| Formula | System | Theory | Minimum Cu-Mo distance [Å] | Nearest-neighbor Cu-Cu distance (shortest) [Å] | Bader charge on the copper solute [e] | Solute-induced expansion normal to the boundary (relative to the clean boundary) [Å] |
|---|---|---|---|---|---|---|
| Cu solute at the bcc Mo Σ3 (110) twist boundary | substituted for Mo, areal solute concentration 4.75 atoms/nm² | r2SCAN | 2.61 | 2.73 | -0.33 | -0.12 |